Simulation summary

Calculations on trigonal Ba2SrCd2 intermetallic (space group #164) (at the lattice parameters of Ba2SrIn2) with AM05 yield a density of states within about 0.2 eV of the Fermi level of 1.214 states/eV per atom.
With SCAN+rVV10, we obtain for hexagonal Ti6InGa intermetallic (space group #187) a density of states within about 0.2 eV of the Fermi level of 0.848 states/eV per atom.
Calculations on LaPdZnGe2 (space group I-4m2) (-2% biaxial strain in the (110) plane) with r²SCAN yield a density of states within about 0.2 eV of the Fermi level of 0.244 states/eV per atom, an energy relative to the unstrained cell of 8.358 meV/atom and a mean in-plane stress, positive in tension of -3.498 GPa.
With HSE, we obtain for Hf4PdCu (space group P4/mmm) a density of states within about 0.2 eV of the Fermi level of 0.466 states/eV per atom.